Simulation summary

ωB97M-V/SMD//B3LYP-D4 gives the aqueous reaction with reactants CH₃C(O)OOH and SiH(OSiH₃)₃ and products CH₃COOH and Si(OH)(OSiH₃)₃ (purely implicit solvation in pure water, undissociated molecules at 1 M) (remark: checked against only a few measurements) a ΔrG(25 °C) of -446.1 kJ/mol and a reaction energy (electronic, no ZPE or thermal corrections) of -455.8 kJ/mol.